First-principles data

## Cd2In3Sn3O12 in R3
GGA-PBEsol results
formation energy per atom: -1.53 eV atom⁻¹

## TaSe<sub>2</sub>/monolayer GaTe contact
r2SCAN+rVV10 results
unrelaxed work of adhesion: 0.256 J m⁻²
interfacial spacing: 3.57 Å
WF of the contact: 5.62 eV
change in E<sub>vac</sub> after adding the 2D layer: -0.463 eV

## P63/mmc Pt2B(0001) on Fm-3m CaS(100)
r2SCAN+rVV10 results
remark: this method failed a lab check: work of separation
work of separation: 1.38 J m⁻²

## HfSi in Cmcm, orthorhombic
r²SCAN results
ρ<sub>calc</sub>: 10.17 g cm⁻³
energy above the convex hull of competing phases: -81 meV/atom
E<sub>coh</sub> per atom: 6.37 eV atom⁻¹
total DOS at the Fermi energy: 0.22 per eV per atom
measured: HfSi (FeB type, Pnma): density = 10.27 g/cm³

## tetragonal BaTiO<sub>3</sub>(100)/PdP<sub>2</sub>O<sub>6</sub>(210)
r2SCAN+rVV10 with HSE06 band edges results
valence-band offset (BaTiO<sub>3</sub> minus PdP<sub>2</sub>O<sub>6</sub>): 1.57 eV
conduction-band offset (BaTiO<sub>3</sub> minus PdP<sub>2</sub>O<sub>6</sub>): 0.903 eV

## CaCu<sub>2</sub>O<sub>4</sub> in I4<sub>1</sub>/a, tetragonal
GGA-PBEsol results
average volume per atom: 10.8 A^3/atom

## NiTa<sub>2</sub>N<sub>3</sub> in P6<sub>3</sub>/mcm, hexagonal
r²SCAN results
average volume per atom: 10.1 A^3/atom

## Co<sub>2</sub>Si(001)/MoO<sub>3</sub>(100) stack
r2SCAN+rVV10 results
minimum interfacial distance: 1.69 Å
dipole potential step across the interface: -1.79 eV

## CaGe<sub>2</sub>O<sub>5</sub>(10-1)/TiO<sub>2</sub>(101) [I4<sub>1</sub>/amd]
r2SCAN+rVV10 with HSE06 band edges results
valence-band offset (CaGe<sub>2</sub>O<sub>5</sub> minus TiO<sub>2</sub>): 0.188 eV
conduction-band offset (CaGe<sub>2</sub>O<sub>5</sub> minus TiO<sub>2</sub>): 1.27 eV

## BaSe(100)/CaWO<sub>4</sub>(001) stack
r2SCAN+rVV10 results
work of separation: 0.390 J m⁻²
minimum interfacial distance: 2.83 Å
dipole potential step across the interface: -0.134 eV

## Pm-3m FeCo(110) on Fm-3m Li2O(111)
r2SCAN+rVV10 results
minimum interfacial distance: 2.59 Å
dipole potential step across the interface: 2.05 eV

## Sr<sub>2</sub>Ta<sub>2</sub>O<sub>7</sub>(010) with a tetragonal YSi<sub>2</sub>(001) overlayer
r2SCAN+rVV10 with HSE06 band edges results
remark: this method failed a lab check: a barrier's change between two metals on one substrate
Schottky barrier height for electrons: 0.0830 eV
Schottky barrier height for holes: 4.27 eV